Ge (Fd-3m), Cr on Ge's site at the perfect screw dislocation, Burgers vector 1/2⟨110⟩, line along ⟨110⟩, core structure: glide set, reconstructed with a double period, one defect per 16.1 Å of line; r²SCAN; Cr nearest-neighbour distance at the dislocation core (q = -1) 2.39 Å; Löwdin atomic charge of Cr at the dislocation core (defect charge state -1) 0.79 e; Hirshfeld moment on the Cr atom at the dislocation core (q = -1) 3.37 μB; lowest-energy site to core center distance (q = -1) 0.6 Å; excess Voronoi volume of its most stable site in the clean dislocation core, for charge state -1 5.3 %